DFT results

[DFT (r2SCAN)] Cr2HfN4V(11-20) (R3m, #160), film thickness 6.0 Å (remark: doubtful): γ_surf = 2.29 J m-2
[DFT (r2SCAN)] EuCrO3 (Pnma), (001) surface, 8.0 Å film (remark: not the ground state; doubtful: a label or description may not fit the structure that was computed): γ_surf = 1.43 J m-2
[DFT (r2SCAN)] Cu2GeHgS3Se(010) (Cm, #8), film thickness 3.9 Å: γ_surf = 0.45 J m-2
[DFT (PBEsol)] FeHf5Mn4(110) (P4/mmm, #123), film thickness 8.8 Å: γ_surf = 2.34 J m-2
[SCAN+rVV10] GaO (Immm), (010) surface, 4.0 Å film (remark: doubtful: it includes the strain energy of another functional's geometry): γ_surf = 0.64 J m-2
[SevenNet-0+D3(BJ) (machine-learned potential)] chalcopyrite CuGaSe2 (I-42d), (110) surface, 5.9 Å film: γ_surf = 0.56 J m-2
[DFT (r2SCAN)] Cl6ReTl2(111) (Fm-3m, #225), film thickness 22.5 Å (remark: not the ground state): γ_surf = 0.08 J m-2
[PET-OMat-S (machine-learned potential)] CdZnSSe (Pmn21), (100) surface, 6.1 Å film: γ_surf = 0.30 J m-2
[DFT (PBEsol)] Ag2ScY3(101) (P4/mmm, #123), film thickness 13.6 Å: γ_surf = 1.26 J m-2
[MS-PBEl] Au4Nb(110) (I4/m, #87), film thickness 13.5 Å (remark: doubtful: it includes the strain energy of another functional's geometry): γ_surf = 1.13 J m-2
[DFT (PBEsol)] Ga4Mn3(0001) (R-3m, #166), film thickness 19.5 Å: γ_surf = 1.51 J m-2
[DFT (r2SCAN)] Cu3Ni7(100) (C2/m, #12), film thickness 12.3 Å: γ_surf = 2.26 J m-2
[PET-OMat-S (machine-learned potential)] AsGeNb(100) (P4/nmm, #129), film thickness 7.1 Å: γ_surf = 1.46 J m-2
[DFT (r2SCAN)] HfPo(11-20) (P63/mmc, #194), film thickness 3.7 Å: γ_surf = 0.58 J m-2
[hybrid DFT (HSE06)] Au2Pd5V(100) (I4/mmm, #139), film thickness 5.9 Å (remark: doubtful: it includes the strain energy of another functional's geometry): γ_surf = 1.15 J m-2
[hybrid DFT (HSE06)] BiRhSr(010) (P21/m, #11), film thickness 11.3 Å (remark: doubtful: it includes the strain energy of another functional's geometry): γ_surf = 0.89 J m-2